Simulation summary

Q: What does B3LYP-D4/C-PCM with no outer waters give for [Cu(C5H7O2)2]− in water (distorted trigonal planar, singlet, ligand bound by 1 C and 2 carbonyl O; ligand, in any protonation state: acetylacetonate)?
A: The ZPE correction is 579.4 kJ mol⁻¹ and the ligancy of Cu is 3.

Q: What does B3LYP-D4/C-PCM with no outer waters give for [Ga(C2O4)3]³⁻ dissolved in water (octahedral, singlet, ligand bound by 6 carboxyl O; ligand, in any protonation state: oxalate)?
A: The ZPE correction is 209.6 kJ mol⁻¹ and the ligancy of Ga is 6.